At the r²SCAN+U shifted to the HSE06 gap level, βII-lithium cobalt silicate shows a refractive index at 589 nm for light polarized along a of 1.71, a nb(589 nm) of 1.68 and a refractive index at 589 nm for light polarized along c of 1.71.

At the r2SCAN meta-GGA level, Hf2CrMn3 (R-3m) shows a logarithmic volume derivative of the magnetic moment of 2.31 and a bulk modulus (K) of 79.8 GPa.

According to r2SCAN meta-GGA, La5Ru2Pt2 (No. 64) has a density of states at the Fermi level with spin-orbit coupling of 0.68 per eV per atom and a cohesive energy Ec including the spin-orbit interaction of 5.28 eV/atom.

According to r²SCAN+rVV10, RbLaTeBr2 (No. 63) has a conduction-band density-of-states effective mass of 1.2 m_e, a conduction-band effective DOS at 300 K of 3.2e+19 per cm³, an energy separation between the two lowest conduction bands of 1.55 eV, an effective mass of a hole (m*h) of 12 m_e, a mh* (DOS) of 19 m_e and a VB effective density of states at 300 K of 2.1e+21 per cm³.